DFT results

Zn$_2$Al$_5$ (#12) (+1.5% equibiaxial strain in (001)) was studied in MACE-MPA-0 (machine-learned potential), where its total energy per atom referenced to zero strain equals 1.829 meV/atom and its average in-plane stress (tensile positive) equals 1.174 GPa.

ZnSiO$_3$ (#72) (uniaxially strained by +0.5% along [010]) was studied in DFT (LDA), where its conduction-band effective mass equals 0.45 m₀.